We ran DFT (PBE) on AlInPSb in Pmm2 (+1.5% shear strain between [010] and [100]) and found that its lowest zone-center optical phonon frequency (negative if imaginary) is 65.39 cm^-1.
We ran MACE-MPA-0+D3(BJ) (machine-learned potential) on BaBrI in F-43m (remark: without LO-TO splitting) and found that its highest Γ-point phonon frequency is 89 cm^-1.